Computed values

Q: What does TPSS give for tetragonal NbScSr₂O₆ in P4/mmm, No. 123 (remark: doubtful)?
A: The electron band mass is 0.41 mₑ.